Calculated properties

orthorhombic GaB2N3 (Cmc21); hybrid DFT (HSE06); enthalpy of formation -0.87 eV atom⁻¹
trigonal Ba2(BO3)Br (P-3m1); hybrid DFT (HSE06); calculated band gap 4.91 eV
triclinic MgNiIn4Al4F30 (P-1); r2SCAN+rVV10; enthalpy of formation -3.20 eV atom⁻¹
monoclinic Cu2V4O11 (C2/m); r2SCAN+U; B0 124 GPa
orthorhombic ordered NbAlGe0.5Si0.5 (Pmma); DFT (r2SCAN); G 100 GPa; Young's modulus (Y) 244 GPa
tetragonal Li2O (P4/nmm); hybrid DFT (HSE06); calculated band gap 6.95 eV [observed: Li2O (Fm-3m): band gap = 8.0 eV (single crystal)]
Ta10Ni2Rh3 (Pnnm), (211) surface, no spin; DFT (r2SCAN); γ_surf 2.85 J/m2
monoclinic SrAg3Ru4O12 (C2/m); DFT (r2SCAN); calculated band gap 0.00 eV
Pt3Al (P4/mbm), (201) surface; DFT (r2SCAN); γ_surf 2.01 J/m2
tetragonal CsTi6GaSi9Te2 (P-4m2); r2SCAN+rVV10; theoretical density 5.03 g/cm³; cohesive energy (E_coh) 4.95 eV atom⁻¹; DOS at the Fermi level 0.267 per eV per atom
triclinic BiTaO4(1-20) (P-1); DFT (r2SCAN); γ_surf 0.81 J/m2
monoclinic Cs4ZnSe3(101) (P21/m); r2SCAN+rVV10; γ_surf 0.28 J/m2
monoclinic CuAlF4 (P21/c); DFT (r2SCAN); volume per atom 12.4 A^3/atom
triclinic AuInGa14O24(110) (P1); DFT (r2SCAN); γ_surf 0.44 J/m2
trigonal AuRh2S4 (P-3m1); r2SCAN+rVV10; volume per atom 18.4 A^3/atom
monoclinic Lu6Sc5AlO18 (Cm); r2SCAN0; volume per atom 12.5 A^3/atom